DFT results

compound & space group & functional & remark & ΔE$_f$ [eV/atom] \\
\hline
BaCaZn & P4/mmm & PET-MAD-S 1.6 (machine-learned potential) & - & -0.13 \\
AuInRhY & Pmmm & DFT (PBEsol) & - & -0.58 \\
CoFCl & P21/m & BEEF-vdW & - & -1.26 \\
SnTe$_5$Zn$_4$ & R-3m & r2SCAN meta-GGA & - & -0.24 \\
GeO$_4$Si & I4$_1$md & r²SCAN+rVV10 & - & -2.41 \\
MnPd$_5$ & Cmmm & DFT-LDA & doubtful: it includes the strain energy of another functional's geometry & -0.03 \\
BaMg$_2$S$_3$ & Immm & DFT (PBEsol) & - & -1.68 \\
Al$_6$ScZr$_2$ & P6/mmm & PET-OMat-S (machine-learned potential) & - & -0.46 \\
Al$_2$In$_2$Sc$_3$Zr & I4mm & TPSS & doubtful: it includes the strain energy of another functional's geometry & -0.43 \\
BaHLiO & P4/nmm & r2SCAN meta-GGA & - & -1.66 \\
SrCaMgTe3 & C2/c & PET-OMat-S (machine-learned potential) & - & -1.36 \\
K2SrLa3Ca6 & I4mm & optB86b-vdW & doubtful: it includes the strain energy of another functional's geometry & 0.15 \\
AuGaNi$_2$ & Fm-3m & GAM & - & -0.28 \\
Nb5Ga & P2/m & DFT-LDA & doubtful: it includes the strain energy of another functional's geometry & -0.12 \\
C$_2$Hf$_3$N$_2$Zr & Pmm2 & BEEF-vdW & - & -1.40 \\
ZnIn2SnSb4 & I-42m & DFT-LDA & - & -0.07 \\